interstitial H in amorphous InGaZnO4 of low density (5.24 g/cm³) by DFT (r2SCAN) (remark: a learned potential made the glass; not checked against measurements; some of its traps are shallow in r2SCAN, and may ionise in a larger cell) => site-to-site standard deviation of the energy difference between the OH configuration with two adjacent trapped electrons and the hydride configuration (q = -1) 0.30 eV
interstitial hydrogen in amorphous gallium zinc oxide (Ga:Zn = 2:1) by HSE06 (relaxed in HSE06) (remark: a learned potential made the glass; not checked against measurements; some of its traps are shallow in r2SCAN, and may ionise in a larger cell) => site-to-site standard deviation of the energy difference between the OH configuration with two adjacent trapped electrons and the hydride configuration (q = -1) 0.40 eV